At the SevenNet-l3i5 (machine-learned potential) level, the (11-20) surface of VNbCSn (space group P-6m2) (6.3 Å film) shows a surface energy of 1.78 J/m2.
At the optB88-vdW level, the (001) surface of Sr2CuP2O8 (space group C2/m) (18.8 Å film) (remark: not the ground state; doubtful: it includes the strain energy of another functional's geometry) shows a surface energy of 0.54 J/m2.
At the DFT (r2SCAN) level, a (11-20)-oriented rhombohedral Li4SrAs2 surface (space group R-3m, rhombohedral) (film 4.4 angstroms in thickness) shows a surface energy of 0.68 J/m2.
According to DFT-PBEsol, the (001) surface of PdNi2P (space group Cmcm) (9.7 Å film) has a surface energy of 2.18 J/m2.
According to DFT-PBEsol, the (100) surface of LaCuCoP2 (space group I-4m2) (3.9 Å film) has a surface energy of 1.31 J/m2.
At the DFT-PBEsol level, a (110)-oriented tetragonal Ru2NiAl2 surface (space group I4mm, tetragonal) (film 6.2 angstroms in thickness) shows a surface energy of 2.21 J/m2.
According to hybrid DFT (HSE06), a (100)-oriented orthorhombic V4WRu surface (space group Cmmm, orthorhombic) (film 4.2 angstroms in thickness) (remark: doubtful: it includes the strain energy of another functional's geometry) has a surface energy of 3.22 J/m2.
According to DFT (r2SCAN), the (010) surface of Ba2CaIn2Sb4 (space group C2/m) (5.1 Å film) has a surface energy of 0.57 J/m2.